Calculated properties

* clean Mo(110), reaction MoO2Cl2 → MoOCl2* + O* at a full inhibitor layer of HCOOH (bound by HCOOH → CHO2* + ½ H2; 7.2 per nm²), lateral cell area: 1.54 nm²: optB88-vdW//r2SCAN+rVV10 (remark: not checked against measurements) adsorbed-product state energy with respect to the isolated reactants -0.57 eV
* surface reaction C2H4_ads → CH2CH_ads + H_ads on single-crystal Ru(10-11): optB88-vdW//rev-vdW-DF2 (remark: not checked against measurements) energy of reaction with all species adsorbed separately -0.21 eV